First-principles data

Calculations on MgGa2GeN4(100) (I-42m, #121) (film 4.6 angstroms in thickness) with r²SCAN+SOC (remark: doubtful: it includes the strain energy of another functional's geometry) yield an E_surf of 3.23 J/m^2.
Calculations on the (001) surface of NbMoSi (Pnma) (12.0 Å film) with hybrid DFT (HSE06) (remark: doubtful: it includes the strain energy of another functional's geometry) yield an E_surf of 2.66 J/m^2.
With MACE-MPA-0 (machine-learned potential), we obtain for Ti5Te4(110) (I4/m, #87) (film 21.4 angstroms in thickness) an E_surf of 0.43 J/m^2.
Calculations on ZrTa2Al4(101) (I4/mmm, #139) (film 4.2 angstroms in thickness) with DFT (LDA) (remark: doubtful: it includes the strain energy of another functional's geometry) yield an E_surf of 2.08 J/m^2.
Calculations on PbSnO3(100) (C2/m, #12) (film 12.6 angstroms in thickness) with DFT-PBEsol yield an E_surf of 0.34 J/m^2.
Calculations on the (100) surface of BaAuSn3 (I4mm) (5.0 Å film) with PET-MAD-S 1.6 (machine-learned potential) yield an E_surf of 0.50 J/m^2.
With DFT-PBEsol, we obtain for ThAsS(100) (P4/nmm, #129) (film 9.9 angstroms in thickness) an E_surf of 1.21 J/m^2.
With rVV10, we obtain for Co3Zn2Ge2(0001) (R-3m, #166) (film 19.3 angstroms in thickness) (remark: doubtful: it includes the strain energy of another functional's geometry) an E_surf of 1.54 J/m^2.